DFT results

formula & symmetry & functional & result \\
\hline
orthorhombic ThCu$_{5}$Sn & Pnma & r2SCAN meta-GGA & tin 5s occupation number per atom 1.4; occupied Sn 5s band center relative to the Fermi level -8.14 eV; tin 5p occupation number per atom 3.2; occupied Sn 5p band center relative to the Fermi level -3.39 eV \\
rhombohedral RbNa$_{2}$Cu$_{3}$As$_{2}$ & R$\bar{3}$m & r2SCAN meta-GGA & rubidium 4p occupation number per atom 6.0; Rb 4p-band center vs. VBM (occupied states) -11.95 eV; copper 3d occupation number per atom 9.8; Cu 3d-band center vs. VBM (occupied states) -2.58 eV; arsenic 4s occupation number per atom 1.7; As 4s-band center vs. VBM (occupied states) -10.58 eV \\
F7 Th1 Tl3 & No. 63 & r2SCAN meta-GGA & thallium 6s occupation number per atom 1.8; Tl 6s-band center vs. VBM (occupied states) -2.49 eV; thallium 6p occupation number per atom 0.5; Tl 6p-band center vs. VBM (occupied states) -3.36 eV; thorium 6d occupation number per atom 1.1; Th 6d-band center vs. VBM (occupied states) -4.44 eV \\
trigonal Rh$_{2}$Pt & P$\bar{3}$m1 & r2SCAN meta-GGA & rhodium 4d occupation number per atom 8.1; occupied Rh 4d band center relative to the Fermi level -3.04 eV; platinum 5d occupation number per atom 8.9; occupied Pt 5d band center relative to the Fermi level -3.87 eV \\
Na4Cu(P3O9)2·4H2O & P-1 & r2SCAN+U & copper 3d occupation number per atom 9.1; Cu 3d-band center vs. VBM (occupied states) -2.68 eV; hydrogen 1s occupation number per atom 0.4; H 1s-band center vs. VBM (occupied states) -6.68 eV; phosphorus 3p occupation number per atom 1.2; P 3p-band center vs. VBM (occupied states) -5.64 eV \\
VS & Cmcm & r2SCAN meta-GGA & vanadium 3d occupation number per atom 3.8; V 3d-band center vs. VBM (occupied states) -1.59 eV; sulfur 3p occupation number per atom 4.8; S 3p-band center vs. VBM (occupied states) -4.56 eV \\
monoclinic C$_{4}$H$_{12}$N$_{18}$O$_{4}$Zn & P2$_{1}$/c & r2SCAN+rVV10 & zinc 3d occupation number per atom 10; Zn 3d-band center vs. VBM (occupied states) -4.33 eV; carbon 2p occupation number per atom 1.8; C 2p-band center vs. VBM (occupied states) -6.13 eV; oxygen 2p occupation number per atom 5.1; O 2p-band center vs. VBM (occupied states) -4.06 eV \\
triclinic Li$_{4}$FeP$_{6}$O$_{18}$ & P1 & r2SCAN+U & iron 3d occupation number per atom 6.2; Fe 3d-band center vs. VBM (occupied states) -3.20 eV; phosphorus 3p occupation number per atom 1.1; P 3p-band center vs. VBM (occupied states) -7.43 eV; oxygen 2p occupation number per atom 5.0; O 2p-band center vs. VBM (occupied states) -4.73 eV \\